Within DFT (r2SCAN), filled skutterudite CeFe4P12 in Im-3 is found to have a m_e* of 15.00 m₀.
Within r2SCAN+rVV10, Cs2MgBr3Cl in Immm, orthorhombic is found to have a m_e* of 0.39 m₀.
LiAcNpO5 in C2/c, monoclinic was studied in DFT (r2SCAN), where its m_e* equals 5.10 m₀.
Within r2SCAN+U+rVV10, KAgFe2Cl8 in P-3m1, trigonal is found to have a m_e* of 12.00 m₀.
LiBiP2O7 in P21, monoclinic was studied in DFT (r2SCAN), where its m_e* equals 2.00 m₀.
barium hexafluoropalladate(IV) (BaPdF6) in R-3, rhombohedral was studied in DFT (r2SCAN), where its m_e* equals 4.20 m₀.
NaLiZnH4 in Cmcm, orthorhombic was studied in DFT (r2SCAN), where its m_e* equals 0.63 m₀.
MgV6O5F19 in P1, triclinic was studied in r2SCAN+U+rVV10, where its m_e* equals 15.00 m₀.
Within DFT (r2SCAN), EuAsO2Cl in P21/m, monoclinic is found to have a m_e* of 0.99 m₀.
Within r2SCAN+U, SnV3O8 in Cm is found to have a m_e* of 4.70 m₀.
Within r2SCAN+U+rVV10, népouite (1:1 nickel phyllosilicate) in P31m, trigonal is found to have a m_e* of 0.48 m₀.
NdTeO3Br in P4/nmm, tetragonal was studied in r2SCAN+rVV10, where its m_e* equals 0.23 m₀.
C9H11NO3S in P-1 was studied in r2SCAN+rVV10, where its m_e* equals 9.70 m₀.
Within r2SCAN+U, CsFeInF6 in C2, monoclinic is found to have a m_e* of 0.64 m₀.
SrZn(OH)4·H2O in P-1, triclinic was studied in DFT (r2SCAN), where its m_e* equals 0.47 m₀.
Within DFT (r2SCAN), LaAsSe3 in Pnma, orthorhombic is found to have a m_e* of 0.44 m₀.